SiO2/strained-Si0.75Ge0.25(001) (in-plane lattice constant of Si), Ge atom (bonded to 4 Si at 2.41 to 2.70 Å; 2.1 Å from the defect's centre; 6.6 Å into the Si0.75Ge0.25 from the interface) at a Ge vacancy (charge -2; 7.7 Å into the Si0.75Ge0.25 from the interface) in a stack by PBEsol ΔSCF on HSE06 geometries (remark: atoms' shifts narrowly missed their lab check; one small model of the interface; the alloy is an ordered stand-in) -> Ge 2p binding energy shift with respect to the same atom without the defect -0.92 eV, Ge 2p initial-state shift referenced to the same atom without the defect -0.84 eV, final-state term of ΔEB(Ge 2p) relative to the same atom in the defect-free model -0.08 eV
reaction Ru(dmbd)(CO)3* → Ru(CH3C(CH)C(CH2)CH3)(CO)3* + H* on Ru(10-15) precovered with 11.8 H per nm², 1.69 nm² cell, dmbd: 2,3-dimethylbutadiene by r2SCAN+rVV10//rev-vdW-DF2 (remark: the same calculation in rev-vdW-DF2 missed its lab check on clean surfaces' barriers; the clean surface was searched harder than the layer; it binds differently on the clean surface) -> difference in gas-referenced transition-state energy between the covered and clean surfaces (covered − clean) 2.39 eV
Al2O3/Si(001) interface with a nearby oxygen vacancy, 0.5 Å into the amorphous Al2O3 from interface 2, the lower (001) face of Si against Al2O3, at a site bonded to 1 Al + 1 Si, Fermi level at the VBM of Si, against O2 molecules by r²SCAN (remark: one site in one model; not checked against measurements) -> E_form(q = 0) 5.01 eV
free-standing defect-free H-phase MoS2 monolayer with one Ti adatom, at 6% biaxial tensile strain by RPBE on r2SCAN+rVV10 geometries (remark: not checked against measurements; may not be converged; the highest hop lies on one face, not in the crossing) -> trans-sheet penetration energy barrier measured from the deepest adsorption or binding site 1.04 eV